{"formula": "aminated monoclinic HfO2(001), with 3.8 bridging NH2 and 3.8 bridging OH per nm²", "case": "surface Hf atom (bonded to 5 O and N, and to O of the adsorbate; 1.2 Å below the adsorbate-free surface's top heavy atom) beside reacted CoCp(CO)2 (turned into C7H7CoNO2 (with NH2 from the slab, on Hf)), coverage 0.95 per nm²", "xc": "PBEsol ΔSCF on r2SCAN+rVV10 geometries", "remark": "its lab check passed, but had no case like this; the surface is metastable, as it has a lower form; its calibration, in a metal, may not carry over; other products may be lower; less sure, as electrons probably drifted into a level that the hole pulls down; less sure for a transition metal in a compound", "binding energy Eb of the hafnium 4f7/2 level with respect to the vacuum level of the surface without adsorbates (calibrated to one measured line) [eV]": 20.30}